We ran ωB97M-V/SMD//B3LYP-D4 with 12 explicit outer waters on the acid dissociation [Mg(C3H3O4)(H2O)4]⁺ ⇌ [Mg(C3H2O4)(H2O)4] + H⁺ in water (ligand, in any protonation state: malonate) (remark: this method missed its lab check; the method's mean absolute error on like measurements is 1.6 log units) and found that its −log₁₀ Ka (T = 25 °C) is 5.4 and its standard reaction free energy ΔG° at 25 °C is 30.8 kJ mol⁻¹.
When F absorbed interstitially just under the Si-terminated IrSi(011) surface (axes b < a < c, weakest-bound F of an adlayer of 5.1 atoms/nm² (4 per cell) moved into its most stable site no more than 2.15 Å below the surface, other F atoms left on the surface) is calculated with rev-vdW-DF2 (remark: a host atom moved far off its site), the h_F above the clean-surface top atomic plane is -1.92 angstrom, the minimum F–Si interatomic distance is 1.83 angstrom, the minimum F–Ir interatomic distance is 2.27 angstrom, the distance from F to its nearest F neighbor in the adlayer is 4.49 angstrom and the Bader charge on F is -0.81 e.
When a defect pair of Sb replacing Si and O at an interstitial site in zinc-blende Si0.5Ge0.5 (an ordered alloy, charge -1, Cs symmetry, atom: the defect's O, with 2 Si as neighbours) is calculated with r2SCAN, the single-atom spring constant k_max along the stiffest direction with all other atoms clamped is 20.0 eV/Å², the middle eigenvalue of the on-site force-constant matrix with all other atoms held fixed is 11.7 eV/Å² and the minimum principal value of the onsite force-constant tensor Φii (all other atoms clamped) is 3.66 eV/Å².
We ran r2SCAN+rVV10 on an adatom of Sn on free-standing monolayer phosphorene (remark: not checked against measurements) and found that its binding energy of the free neutral atom to the sheet (positive if bound) is 1.89 eV.
We ran rev-vdW-DF2 on the reaction 2 Ni(PF3)4(g) + 3 Al(C2H5)3(g) → Ni2Al3(s) + 8 PF3(g) + 9 C2H4(g) + 9/2 H2(g) (remark: this method missed its lab check, putting depositions too far uphill) and found that its electronic contribution to the reaction energy is 8.66 eV, its reaction free energy ΔG(T = 200 °C, pi = 1 bar for each gas) is -4.01 eV, its reaction free energy ΔG(T = 300 °C, pi = 1 bar for each gas) is -6.28 eV and its reaction free energy ΔG(T = 400 °C, pi = 1 bar for each gas) is -8.52 eV.
We ran r2SCAN+rVV10 on (Zn, Ta) co-doped anatase TiO2 (1 Zn_Ti + 2 Ta_Ti in 16 f.u.) (lowest-energy arrangement identified, zero stress, space group P-4m2) (remark: not checked against measurements) and found that its O character of the VBM is 0.68, its Zn character of the VBM is 0.23, its Ta character of the VBM is 0.06 and its normalised weight w_Ti at the conduction band edge is 0.97.
When SiH2Cl2 adsorbed on the clean m-ZrO2(001) surface (adsorbed without dissociation, 0.93/nm²) is calculated with r2SCAN+rVV10 (remark: the surface is metastable, as it has a lower form; at best metastable, as a reacted form is lower in r2SCAN+rVV10; a bond of the surface opens), the shortest Cl_ads–Zr_surf bond distance is 2.68 angstrom, the shortest H_ads–Zr_surf bond distance is 2.21 angstrom, the shortest Si_ads–O_surf bond distance is 1.63 angstrom, the largest-magnitude change in Si-Cl bond length on adsorption (signed) is 0.277 angstrom and the largest-magnitude change in Si-H bond length on adsorption (signed) is 0.059 angstrom.
We ran r2SCAN+rVV10 on a rearranged form of fluorinated α-Al2O3(1-102), with terminal F and bridging F, after adsorbing 4.9 HF per nm² (1.22 nm² supercell) (remark: a rebuilt layer, which a real surface needn't reach) and found that its mean QTAIM (Bader) atomic charge of added F bonded to 2 Al is -0.89 e and its mean F-Al bond length for added F bonded to 2 Al is 1.841 angstrom.
When the band of the rock of CH3 bonded to C (mixed with the Hf-O stretch of O bonded to C and Hf; the 3rd highest in wavenumber of 3 such; one mode per cell) at the reacting site after the step O-HfCl3* + iPrOH → O-HfCl2(OiPr)* + HCl (earlier: HfCl4 binds at O-H and loses Cl as HCl) on hydroxylated α-cristobalite SiO2(101) (single silanols, 4.9 OH/nm²) (1.6 nm² surface cell) is calculated with PBEsol (remark: not checked against measurements; another conformer than in r2SCAN+rVV10; the product may have lower forms), the integrated IR absorption intensity per cell, polarised along the surface normal is 6.7 km/mol.
We ran rev-vdW-DF2//r2SCAN+rVV10 on the reaction AlMe3 → AlMe2* + Me* (dissociative adsorption) on clean copper (110) surface (1.08 nm² supercell) (remark: not checked against measurements) and found that its reactant adsorption energy (negative if bound) is -1.28 eV and its reaction energy ΔE, separated reactants → product is -1.22 eV.
When a Cl atom (bonded to 3 Mo of the surface; one of 4 alike) of reacted WCl6 (split into Cl2W (on Mo) and 4 × Cl (on Mo)) on pristine molybdenum (110) substrate (at a coverage of 0.89/nm²) is calculated with r2SCAN ΔSCF on r2SCAN+rVV10 geometries (remark: its lab check passed, but had no case like this; other products may be lower), the Cl 2p3/2 core-level binding energy relative to EF (calibrated against one experimental peak) is 199.35 eV.
We ran HSE06 on r2SCAN+rVV10 geometries on zinc blende ZnO with Y on 8.33% of the cation sites and compensating vacancies on 4.17% of the cation sites (stress-free, one quasi-random Zn42Y4O48 cell) (remark: not checked against measurements) and found that its relative energy with respect to the wurtzite phase is 17.9 meV per formula unit.
We ran PBEsol on r2SCAN+rVV10 geometries on a shorted capacitor of polar (Pca21) HfO2 (111) between Ru(0001) electrodes (6 cation planes thick, hcp Ru strained to fit the film, abrupt single-domain model, polarization counted from cubic fluorite, with 1/2 H added for each outermost cation at its top interface) (remark: not checked against measurements; such voltages were far off in lab checks, mostly with the wrong sign) and found that its built-in voltage Vbi (top minus bottom electron barrier, D = 0) is 0.01 V.
We ran ωB97M-V/SMD//B3LYP-D4 on the first transition state in the aqueous oxidation of the Si-Si bond of SiH(OH)2-SiH3 (a cluster model of silicon) by H2O2 with HCl (3 further explicit waters, etchant at 1 mol/L, its parts already together, multistep oxidation; at this point: Si-O forms and 2 H transfers) and found that its Wiberg bond index (WBI) for the Si-Si bond to the departing group is 0.94, its IAO charge on the central Si atom is 1.16 e, its IAO charge q(Si) of the leaving atom is 0.35 e and its WBI(Si–O, forming) is 0.41.
We ran HSE06 on r2SCAN geometries on an In atom (bonded to 5 O; 3.60 Å from the defect) at interstitial H (charge -1; as H on metal; nearest metals Ga at 1.8 Å, In at 1.9 Å, Ga at 2.2 Å, Ga at 3.2 Å and Ga at 3.3 Å) in amorphous mixed oxide of indium, gallium and zinc in the atomic proportions 1:4:1 (remark: such values missed their lab check, which had only other elements; a learned potential made the glass; usually not the lowest form at this charge; includes a lasting rearrangement of the glass) and found that its ¹¹⁵In quadrupole coupling C_Q (eQV_zz/h) is -233 MHz.
When Ga_i near the amorphous SiO2/amorphous InGaZnO4 interface, model 2 (2.3 Å into the amorphous SiO2 from interface 2, bonded to 5 O at charge +3, bonded to 1 O at charge +1, Fermi level at the VBM of amorphous InGaZnO4, against α-Ga) is calculated with HSE06 (remark: one site in one model; a hybrid's energy for a metal is a doubtful reference; not checked against measurements), the formation energy (q = +1) is -2.18 eV.
We ran ωB97M-V/SMD//B3LYP-D4 on HF-mediated Si–O bond scission in the SiO2 model cluster Si(OH)2F-OSi(OH)3 in water (6 additional explicit water molecules, 1 M etchant, associative mechanism) (remark: this method missed its lab check; the change with temperature is unreliable) and found that its activation free energy at 80 °C (largest rise from the reactants or any earlier minimum) is 43.4 kJ mol⁻¹ and its log10(k_Eyring/s⁻¹) per bond at 80 °C with 1 mol/L etchant is 6.4.
When [Pb(C3H2O4)(OH)(H2O)2]⁻ in aqueous solution (distorted seesaw, singlet, ligand bound by 1 carboxyl O; ligand, in any protonation state: malonate) is calculated with ωB97M-V/SMD//B3LYP-D4 with no outer waters, the Pb–O(carboxy) WBI is 0.31, the WBI of the Pb–O(hydroxide) bond is 0.59, the lowest Pb–OH2 Wiberg bond index is 0.19 and the largest Pb–O(water) Wiberg bond index is 0.20.
We ran HSE06 on a defect pair of substitutional Sn and substitutional Te in diamond cubic Si (charge +1, spin 1/2, about C3v symmetry, nucleus: Si with 4 Si at 2.35 to 2.36 Å, 3.62 Å from the atom with the most spin, mean of 6 alike) (remark: probably depends on the cell's size; the isotropic part lacks core polarization) and found that its ²⁹Si A-tensor principal component of least magnitude is -8.85 MHz, its intermediate-magnitude principal value of the ²⁹Si hyperfine tensor is -9.61 MHz and its largest-magnitude principal value of the ²⁹Si hyperfine tensor is -10.6 MHz.
When F trapped at a vacancy of N in Ti2CN in I41/amd (F next to 6 Ti, including the vacancy's formation, F taken from HF with release of H2, removed N referred to the pure element) is calculated with r2SCAN (remark: not checked against measurements), the heat of solution without zero-point correction is 1.75 eV and the ZPE-corrected solution energy is 1.68 eV.
We ran RPBE ΔSCF on r2SCAN+rVV10 geometries on a C atom (bonded to F, and to 3 Ru of the surface) of intact adsorbed CF on O(2×2)/Ru(0001) surface with hcp-site O at 1/4 ML coverage (at a coverage of 0.99/nm²) (remark: not checked against measurements; at best metastable, as a reacted form is lower) and found that its XPS chemical shift of C 1s vs. C bonded to 4 H in CH4(g) (adsorbate-free surface work function added) is -0.85 eV.
When S on O's site next to a vacancy of Zn in wurtzite ZnO in P63mc (charge -2, Cs symmetry, further mode above the host's phonon bands: the 3rd highest of 3, largest on an O with 3 Zn as neighbours) is calculated with r2SCAN, the harmonic vibrational frequency is 614 cm⁻¹.
When an O atom (bonded to 4 In; to 3 In without the defect; 2.63 Å from the defect) at an O vacancy holding two H (charge +2; as one H on metal and a hydroxyl; the missing O was bonded to 3 In and 1 Zn; nearest metals In at 2.1 Å, In at 2.1 Å, In at 2.6 Å, Zn at 2.9 Å and In at 3.2 Å) in amorphous oxide of In and Zn in the atomic ratio 2:1 is calculated with r2SCAN (remark: not checked against measurements; a learned potential made the glass; without the cell's charged background, about 0.2 eV higher per unit of positive charge; with the core hole its sign may differ), the initial-state O 1s core-level binding energy shift relative to the O average in the defect-free film is 0.31 eV and the initial-state contribution to the O 1s binding energy shift, referenced to the same atom with no defect present is 0.30 eV.
We ran r2SCAN+rVV10 on atomic chlorine (one atom) on freestanding 1L 1H-MoS2 with one vacancy in the top S sublayer (permeation TS) (remark: bonds of the sheet break open; new bonds form within the sheet; the guest pulls one of the sheet's atoms from its place) and found that its highest harmonic wavenumber of the guest with the sheet frozen is 382 cm⁻¹, its guest harmonic frequency ω (mode 2 in descending order, sheet held rigid) is 353 cm⁻¹ and its 3rd highest harmonic normal-mode frequency of the guest with all host atoms frozen is 105 cm⁻¹.